First-principles data

When the H atom occupying a grain-boundary interstice in hcp Ru, asymmetric 70° boundary, (10 -6 -4 1)/(8 -6 -2 -9) (site ranked 80 of 112 by stability with a machine-learned interatomic potential (1 = most stable), 0.99 solute atoms/nm²) is calculated with DFT-r2SCAN (remark: not checked against measurements), the segregation energy from its most stable site in bulk Ru (negative if bound) is 0.32 eV.